Computed values

[MN15] Ca3STe2 (space group #139), at the lattice parameters of Sr3STe2: theoretical min. direct gap = 4.191 eV
[r²SCAN] SrHfO3 (space group R-3), +1% biaxial strain in the (0001) plane: lowest optical phonon frequency at Γ (imaginary shown as negative) = 114.8 cm⁻¹, mean clamped-ion dielectric constant = 3.634, directionally averaged long-wavelength refractive index = 1.906, birefringence Δn (ne − no) = -0.100
[HSEsol] Sc8Zr2ZnHg (space group #139): electronic density of states near the Fermi level (within about 0.4 eV) = 0.941 states/eV per atom
[LDA] C (space group #227), under uniaxial strain of -1.2% in the [111] direction: theoretical min. direct gap = 5.514 eV; vs experiment: unstrained C (diamond, Fd-3m): smallest direct gap = 7.12 eV (natural diamond, onset of direct absorption, optical absorption)